Simulation summary

Al10Co3PtRh (Pm, monoclinic); DFT (r2SCAN); calculated band gap 0.00 eV